Simulation summary

cubic LiMgNdHg (F-43m) was studied in PET-OMat-S (machine-learned potential) (remark: not the ground state), where its longitudinal wave velocity of the polycrystalline aggregate equals 2.834 km s⁻¹, its aggregate shear-wave velocity VS equals 1.219 km s⁻¹ and its Debye temperature ΘD from the average sound velocity equals 141.6 K.
Within BLYP, half-Heusler YPdBi is found to have a longitudinal wave velocity of the polycrystalline aggregate of 3.684 km s⁻¹, an aggregate shear-wave velocity VS of 1.938 km s⁻¹ and a Debye temperature ΘD from the average sound velocity of 215.7 K.